Calculated properties

compound & symmetry & case & functional & remark & result & expt. \\
\hline
cubic Rb3Bi & Fm-3m & (110) surface, 12.6 Å film & r2SCAN meta-GGA & - & surface formation energy 0.22 J/m2 & - \\
PtPd9Sn2 & P4/mmm & Cd substituting for Sn, 1 in 4 & HSE06 hybrid DFT & doubtful: it includes the strain energy of another functional's geometry & ΔE$_{sub}$ 0.95 eV & - \\
BaSr$_2$CrF$_8$ & P-1 & point defect Cu$_{\mathrm{i}}$[0], 36-site supercell & HSE06 hybrid DFT & - & calculated maximum bandgap in the neighbourhood of the Fermi energy 2.717 eV; calculated highest occupied to lowest unoccupied eigenvalue gap 2.717 eV; total magnetic moment per cell 11 μ_B; largest atomic spin magnetic moment 3.277 μ_B & - \\
Sc$_5$Ir$_4$In & P4/mmm & (101) slab, film 9.2 angstroms in thickness & vdW-DF3-opt1 & - & work function 3.88 eV & - \\
Fe$_3$Sn & P6$_3$/mmc & - & PBEsol+DMFT & - & long-time d-shell moment in the paramagnet (maximum over sites) 1.646 μ_B; max. d-shell μ$_{inst}$ 2.249 μ_B & - \\
CaNi$_4$AsP$_2$ & P4/mmm & point defect P$_{\mathrm{As}}$[0], 32-atom supercell, referenced to the pure elements & DFT-LDA & doubtful: it includes the strain energy of another functional's geometry & ΔE$_f$ -0.90 eV & - \\
Ba$_2$IrO$_4$ & I4/mmm & point defect Se$_{\mathrm{O}}$ (next to 1 Ir), 1-in-20 replacement & r2SCAN+D3(BJ) & - & density of states within about 0.4 eV of the Fermi energy 0.470 states/eV per atom & - \\
InGa$_4$Al$_3$P$_8$ & P-42m & point defect Sb$_{\mathrm{P}}$ (next to 1 Al, 2 Ga and 1 In), 1-in-16 replacement & DFT-LDA & - & calculated maximum bandgap in the neighbourhood of the Fermi energy 1.057 eV; calculated highest occupied to lowest unoccupied eigenvalue gap 1.057 eV & - \\
Pd$_5$Au & C2/m & (100) slab, film 11.3 angstroms in thickness & DFT (PBEsol) & - & density of states within about 0.2 eV of the Fermi energy 1.904 states/eV per atom & - \\
V$_7$Pt & Im-3m & point defect Pd$_{\mathrm{Pt}}$, 1-in-4 replacement & HSE06 hybrid DFT & - & density of states within about 0.4 eV of the Fermi energy 0.793 states/eV per atom & - \\
Mg$_2$Hg$_3$Zn$_2$SbTe$_6$ & P1 & pair in the middle configuration & r2SCAN meta-GGA & doubtful: the cells may differ in a second way, such as a distortion that only some of them made, so their differences needn't come from the stated change & pairwise interaction energy ΔE$_{int}$ (positive = repulsive) 0.187 eV & - \\
RhCo$_2$Ni$_3$Al$_6$ & Amm2 & - & DFT (PBEsol) & - & density of states within about 0.4 eV of the Fermi energy 0.506 states/eV per atom & - \\
Zr$_6$IrSn$_2$ & P-62m & - & DFT-LDA & - & density of states within about 0.4 eV of the Fermi energy 1.029 states/eV per atom & - \\
Ba$_3$Se$_2$Po & P-3m1 & (11-20) slab, film 9.5 angstroms in thickness & HISS+SOC & - & calculated energy gap 2.08 eV & - \\
Au$_3$Al$_2$ & R-3m & - & r2SCAN+SOC & - & density of states within about 0.4 eV of the Fermi energy 0.311 states/eV per atom & - \\
Mo$_6$BiSe$_8$ & R-3 & point defect W$_{\mathrm{Mo}}$, 1-in-12 replacement & r2SCAN meta-GGA & doubtful: the cells may differ in a second way, such as a distortion that only some of them made, so their differences needn't come from the stated change & density of states within about 0.4 eV of the Fermi energy 0.361 states/eV per atom & - \\
MgNi2In4 & R-3m & (10-11) surface, 3.7 Å film & HSE12s & doubtful: it includes the strain energy of another functional's geometry & surface formation energy 0.83 J/m2 & - \\
1T-tin disulfide & - & point defect Ni$_{\mathrm{Sn}}$, 1-in-9 replacement & DFT-LDA & - & calculated maximum bandgap in the neighbourhood of the Fermi energy 0.755 eV; calculated highest occupied to lowest unoccupied eigenvalue gap 0.755 eV & SnS2 (P-3m1): band gap 2.21 eV (single crystal, grown by chemical vapor transport) \\
YMoO$_3$ & Pnma & (100) slab, film 5.9 angstroms in thickness & DFT (PBEsol) & not the ground state; doubtful: the cells may be in different spin or electronic states, so their differences needn't come from the stated change & largest atomic spin magnetic moment 0.000 μ_B & - \\
Fe$_6$AlGe & P-6m2 & - & r2SCAN meta-GGA & - & length of lattice vector a 5.174 Å; lattice parameter c 4.227 Å & - \\
Co$_4$PtNi & Pmm2 & (110) slab, film 8.2 angstroms in thickness & DFT (PBEsol) & - & density of states within about 0.2 eV of the Fermi energy 1.091 states/eV per atom; spin polarisation of the electronic states near the Fermi level -70.47 %; largest atomic spin magnetic moment 1.844 μ_B & - \\
Mg$_4$CdZnO$_6$ & C2/m & - & r2SCAN meta-GGA & - & length of lattice vector a 15.89 Å; lattice constant b 3.038 Å; lattice parameter c 5.282 Å & - \\
HfZr$_2$TiTe$_8$ & P2/m & sheet, number of layers: 2 & rVV10 & - & energy of cleavage 0.47 J/m2 & - \\
Ba4Mg4Si3Ge & Pm & - & r2SCAN meta-GGA & - & Debye temperature from elastic constants 258.9 K & - \\
L21 TaCo$_2$Al & - & point defect Zr$_{\mathrm{Ta}}$, 1-in-8 replacement & HSE06 hybrid DFT & - & density of states within about 0.4 eV of the Fermi energy 0.272 states/eV per atom; spin polarisation of the electronic states near the Fermi level 27.03 %; total magnetic moment per cell 15.21 μ_B; largest atomic spin magnetic moment 1.358 μ_B & - \\
NaInSe$_2$ & R-3m & (11-20) slab, film 7.9 angstroms in thickness & DFT (PBEsol) & - & CBM depth below vacuum 3.65 eV & - \\
IrNi$_2$ & I4/mmm & (001) slab, film 10.3 angstroms in thickness & OFR2 & - & work function 4.83 eV & - \\
Sc3PTe & P21/m & (010) surface, 7.8 Å film & HSE06 hybrid DFT & - & work function 3.41 eV & - \\
Cd$_2$OS & P3m1 & point defect V$_{\mathrm{Cd}}$[0] (next to 3 O and 1 S), 36-site supercell & AM05 & doubtful & total magnetic moment per cell 0.486 μ_B; largest atomic spin magnetic moment 0.081 μ_B & - \\
TiZn6 & R-3m & (0001) surface, 6.9 Å film & DFT (PBEsol) & - & density of states within about 0.2 eV of the Fermi energy 0.596 states/eV per atom & - \\
WMoPt$_4$ & P4/mmm & (110) slab, film 5.8 angstroms in thickness & HISS+SOC & - & density of states within about 0.2 eV of the Fermi energy 0.599 states/eV per atom & - \\
Sc4CSeS2 & I4/mmm & - & r2SCAN meta-GGA & - & stiffness matrix element C33 223.1 GPa; stiffness matrix element C44 60.64 GPa; Voigt-Reuss-Hill Poisson ratio ν$_{VRH}$ 0.211; longitudinal sound velocity v$_l$ (polycrystalline) 7.149 km s⁻¹; transverse elastic wave velocity in the polycrystal 4.325 km s⁻¹; Debye temperature from elastic constants 550.6 K & - \\